DFT results

Calculations on the Pb₂SSe (100) surface (P4/nmm) (13.0 Å thick film) with TASK yield a VBM depth below vacuum of 4.56 eV.

With sX-LDA, we obtain for a (101̄1) thin film of aluminum diboride (~10 Å thick) a workfunction of 4.43 eV.

With r2SCAN, we obtain for the (0001) surface of Sc4Rh2Ga (R-3m) (7.3 Å film) a γ_surf of 1.09 J m⁻².

Calculations on a substitutional Zr impurity at the Y site (ZrY) (14-fold site) in Y₆NiIn₂ (P6̄2m) (sublattice concentration 1/18) with HSE06 yield a density of electronic states g(E) within roughly 0.4 eV on either side of the Fermi level of 0.927 states/eV per atom.

Calculations on a neutral C-on-N antisite defect (CN) in AgNCO (R3̄) (24-site supercell) with PBEsol yield a calculated maximum gap around the Fermi energy of 2.277 eV and a calculated energy of the lowest unoccupied state relative to the highest occupied state of 0.016 eV.

With r2SCAN, we obtain for MnReIr₈ (P4/m) a ΔEf of -0.14 eV per atom.

Calculations on a (001) thin film of Ba₃Sr (around 14 Å thick, {110} surface in the parent cubic setting, substitutional Hg on the outermost Ba sites) with PBEsol+D3 yield a workfunction of 2.76 eV.

With HSE06, we obtain for Sc2STe2 (Cm) a calculated electronic band gap of 0.67 eV.

With MACE-MPA-0 (machine-learned potential), we obtain for a substitutional Ag impurity at the Ru site (AgRu) in YRuGa₅ (P4/mmm) (sublattice concentration 1/4) a substitutional energy of 1.40 eV.

Calculations on the (100) surface of MgIrGe (P4/nmm) (8.2 Å film) with BLYP yield a workfunction of 3.62 eV.

With MACE-MPA-0 (machine-learned potential), we obtain for CaPdPtAu4 (I-4m2) a B0 of 109 GPa.

Calculations on V₆AlSn (Pm3̄) with SOGGA yield a density of electronic states g(E) within roughly 0.4 eV on either side of the Fermi level of 1.436 states/eV per atom.

With HSE06, we obtain for the Ta₂NbMo₈ (001) surface (C2/m) (13.7 Å thick film) a workfunction of 3.66 eV.

With rVV10, we obtain for a 2D sheet of NiNb₂S₆ (C2/m) (2-layer slab) a density of electronic states g(E) within roughly 0.2 eV on either side of the Fermi level of 0.189 states/eV per atom.

Calculations on the Ir₂ZnAl (110) surface (Fm3̄m) (8.5 Å thick film) with LDA (remark: doubtful: it includes the strain energy of another functional's geometry) yield a γ_surf of 2.50 J m⁻².

Calculations on a substitutional Ru impurity at the Si site (RuSi) in SiN₂ (Pa3̄) (12.5% Ru substitution) with TASK yield a total spin moment per cell of 1.999 μ_B and a maximum spin magnetic moment on a single atom of 1.488 μ_B.

With PBEsol, we obtain for Pd₆NiAl₂ (Fmmm) a density of electronic states g(E) within roughly 0.2 eV on either side of the Fermi level of 0.585 states/eV per atom, an isotropic shear modulus μ (Hill approximation) of 60.11 GPa, a VRH-averaged elastic modulus E of 163.1 GPa, a polycrystalline Poisson's ratio ν (Hill average) of 0.356, a longitudinal acoustic velocity (polycrystalline average) of 5.170 km/s and an isotropic aggregate VS of 2.443 km/s.

Calculations on the SrPtZn (010) surface (Pnma) (8.9 Å thick film) with PBEsol yield a workfunction of 3.19 eV.

With PBEsol, we obtain for KNOF2 (Pnma) a calculated electronic band gap of 3.40 eV.

Calculations on a (010) thin film of MgHgS₂ (approximately 9 Å thick, indexed in the unit cell of the ordered structure) with vdW-DF3-opt1 yield a CBM depth below vacuum of 4.54 eV.

Calculations on Ag substituting for Pt in Pt3In2 (P63/mmc) (1 in 24) with r2SCAN yield a density of electronic states g(E) within roughly 0.4 eV on either side of the Fermi level of 0.215 states/eV per atom.

With r2SCAN, we obtain for Pd₄BiP (Cm) a volume of 17.2 Å³ per atom.

Calculations on SrPb₂Te₃ (P3̄m1) with PBEsol yield a calculated minimum direct band gap of 1.120 eV.

Calculations on a substitutional Ga impurity at the Al site (GaAl) (next to 6 Al, 2 Pt and 6 Ru) in Ru₃PtAl₄ (Pmmm) (sublattice concentration 1/16) with r2SCAN+D3(BJ)-ATM+SOC yield a density of electronic states g(E) within roughly 0.4 eV on either side of the Fermi level of 0.497 states/eV per atom.

With PBEsol, we obtain for the SrHOBr (112̄0) surface (P6₃mc) (6.2 Å thick film) a CBM depth below vacuum of 1.83 eV.

Calculations on the Cu₂CdGeSeTe₃ (010) surface (Cm) (12.8 Å thick film) with r2SCAN yield a CBM depth below vacuum of 4.54 eV.

Calculations on a substitutional Hg impurity at the In site (HgIn) in HfIn₂ (P4/mmm) (sublattice concentration 1/16) with r2SCAN yield a lattice constant a of 3.100 Å, a lattice parameter c of 7.297 Å, an average nearest-neighbor distance at the 9-coordinate dopant site of 3.060 Å and a ΔV/V (per-atom volumes) of -0.475 %.

Calculations on HgZn₄S₂Te₃ (Cm) with r2SCAN yield an average electron effective mass of 0.11 m₀.

With HSE06, we obtain for a substitutional Ag impurity at the Pt site (AgPt) in PtPd₃Al₃Si (R3) (sublattice concentration 1/4) a density of electronic states g(E) within roughly 0.4 eV on either side of the Fermi level of 0.215 states/eV per atom.

With r2SCAN+SOC, we obtain for a neutral Pt monovacancy (VPt) (4-fold site) in LaPt₄Zn₂Al (R3̄m) (32-site supercell) a density of electronic states g(E) within roughly 0.4 eV on either side of the Fermi level of 0.397 states/eV per atom.

Calculations on the Sc₂Pt₃Sn (101̄0) surface (P3̄m1) (8.0 Å thick film) with HSE06 yield a workfunction of 4.01 eV.

Calculations on a neutral Si vacancy in CeNi2Si2 (I4/mmm) (25-atom cell) with r2SCAN+rVV10 yield a density of electronic states g(E) within roughly 0.4 eV on either side of the Fermi level of 1.456 states/eV per atom.